| compound | space group | case | method | result |
|---|---|---|---|---|
| Nb2Pt3S6Se4 | P3m1 | neutral Pt-on-S antisite (site 3 of 6), 45-atom cell | r2SCAN+D3(BJ) | average outward displacement of the defect's nearest neighbors -0.091 Å; maximum host-atom displacement Δr$_{max}$ 0.245 Å |
| CuPd$_{2}$Ca$_{2}$ (1 0 0) | Fdd2, orthorhombic | 4.8 Å film | PBEsol | electronic density of states near the Fermi level (within about 0.2 eV) 0.338 states/eV per atom |
| IrPtGe2 | P21/m | (010) surface, 7.4 Å film | r2SCAN | mean distance to the closest neighbouring atom 2.438 Å; slab thickness between the outermost nuclei 5.869 Å; minimum nearest-neighbour distance 2.386 Å |
| NiYGe$_{2}$ (0 0 1) | Cmcm, orthorhombic | 4.1 Å film | HSE06 | electronic density of states near the Fermi level (within about 0.2 eV) 0.514 states/eV per atom |
| GaFeMn$_{2}$ (1 1 0) | Fm-3m, cubic | 4.1 Å film | PBEsol | calculated energy gap 0.00 eV |
| TiCu2Al | Fm-3m | - | AM05 | electronic density of states near the Fermi level (within about 0.4 eV) 0.467 states/eV per atom |
| hexagonal LiKSO$_{4}$ | - | $\mathrm{Vac_{Li}}^{×}$, 42-atom cell | vdW-DF-C09 | calculated largest gap near E$_{F}$ 5.542 eV; calculated E$_{gap}$ (HOMO-LUMO) 0.000 eV |
| In$_{3}$PdSc$_{4}$ | P4/mmm, tetragonal | $\mathrm{W_{Sc}}$ (12-fold site), 6.25% W | PBEsol | electronic density of states near the Fermi level (within about 0.4 eV) 0.820 states/eV per atom |